{"formula": "C14H11NO2S", "sg": "P-1", "xc": "r2SCAN+rVV10", "computed minimum direct band gap [eV]": 3.85}
{"formula": "AuLa₆Te₅", "sg": "C2/m, No. 12", "xc": "r2SCAN+rVV10", "average QTAIM charge of La [e]": 1.53, "average QTAIM charge of Au [e]": -2.10, "average QTAIM charge of Te [e]": -1.42}
{"formula": "NiFeScP₂", "sg": "I4̄m2, No. 119", "xc": "r²SCAN", "3d-projected electron count per Sc site in the occupied bands": 2.0, "scandium 3d band centre (filled states only, Fermi level at zero) [eV]": -2.81, "3d-projected electron count per Fe site in the occupied bands": 7.1, "iron 3d band centre (filled states only, Fermi level at zero) [eV]": -2.29, "3d-projected electron count per Ni site in the occupied bands": 8.9, "nickel 3d band centre (filled states only, Fermi level at zero) [eV]": -2.93}
{"formula": "CuInS₂ (copper indium sulfide)", "sg": "Pnma, No. 62", "xc": "r²SCAN", "magnitude of CQ(In) [MHz]": 38.9, "highest In NQR frequency [MHz]": 6.12}
{"formula": "CaZrP₂O₈", "sg": "Pnma, No. 62", "xc": "r²SCAN", "magnitude of CQ(Zr) [MHz]": 24.7, "highest Zr NQR frequency [MHz]": 6.95}
{"formula": "Sc₄C₂BiSb", "sg": "P6̄m2, No. 187", "xc": "r²SCAN", "remark": "metallic, and in good metals electrons carry most of the heat", "Pugh ratio (K/G)": 1.76, "longitudinal wave velocity [km s⁻¹]": 5.43, "sound velocity vT (shear mode) [km s⁻¹]": 3.09, "average acoustic velocity [km s⁻¹]": 3.44, "θ_Debye [K]": 387, "amorphous limit of the lattice thermal conductivity [W/mK]": 0.93}
{"formula": "InNi₂Nd₂", "sg": "P4/mbm, No. 127", "xc": "r²SCAN", "CIE L*": 80, "CIELAB a*": -2, "b*": 2, "C*ab": 3}
{"formula": "AgMnPdO4", "sg": "Imma", "xc": "r2SCAN+U", "electron effective mass m* [mₑ]": 0.65}